Computed values

one C atom replacing Si in the vicinity of the SiO$_2$/4H-SiC(1-100) interface (2.7 Å into the amorphous SiO2 from interface 1, at a site bonded to 4 O) was studied in TASK (remark: one site in one model; one charge is only metastable; the same calculation in HSE06 missed its lab check), where its transition level above valence band of 4H-SiC (0/-2) equals 3.00 eV.
Within HSE06, an extra carbon atom in an interstitial position near the Al$_2$O$_3$/SiC(0001) boundary (4H polytype) (4.0 Å into the amorphous Al2O3 from interface 2, the C face, (000-1), of 4H-SiC against Al2O3, bonded to 1 Al + 2 O at charge +2, bonded to 5 Al at charge -4) (remark: one site in one model; a metastable level; includes a wider rearrangement of the stack; not converged with the cell's size; this method missed its lab check) is found to have a transition level above valence band of 4H-SiC (+1/0) of 0.61 eV, a transition level below conduction band of 4H-SiC (+1/0) of 2.53 eV, a transition level above valence band of amorphous Al2O3 (+1/0) of 2.68 eV and a transition level below conduction band of amorphous Al2O3 (+1/0) of 2.75 eV.